crystal, case, functional, remark, net Ir growth per cycle (200 °C) [atoms/nm²], net Ir growth per cycle (300 °C) [atoms/nm²]
thermal ALD of Ir on Ir(111) using Ir(C2H4)2(acac) and B2H6, "doses: 10 Pa for 2 s then 100 Pa for 10 s, with 5 s purges, acac: acetylacetonate", a mean-field microkinetic model on r2SCAN+rVV10//rev-vdW-DF2 (worse than guessing on published processes), "this model missed its lab check; the model has no sink for the precursor's carbon, so any that stays limits growth; saturation is unsure, as dense layers rebuild the surface; no growth of Ir, with solid B favoured; that may be false, as this functional puts deposition too far uphill", 0.00, 0.035